Simulation summary

compound & space group & case & functional & work function [eV] \\
\hline
CuNi$_{3}$I$_{8}$ & C2/m, monoclinic & two-dimensional (2D) nanosheet, 2 layers & PBE+D3(BJ) & 5.22 \\